Simulation summary

Compound, Space group, System, Functional, Longest distance from Ti to its first shell of neighbours [Å], Strain normal to the (100) plane [%]
ordered Hf₀.₅Ti₀.₅Se₂, P2/m, -2% isotropic strain within the (100) plane, r2SCAN+D3(BJ), 2.562, 0.984